First-principles data

Crystal	Symmetry	Method	Result
AlBCu2Li4S10Sn2	P222_1	HSE	magnetization M 0.00 Bohr magnetons per atom
FLa4O23W6	P-1	HSE	mean atomic volume 15.3 Å^3/atom
(221)-oriented L12 GeNi3 surface	-	r2SCAN+rVV10	surface energy 2.39 J/m^2
Ga2La3Se7	P2_1	r2SCAN+rVV10	E_f -1.74 eV atom⁻¹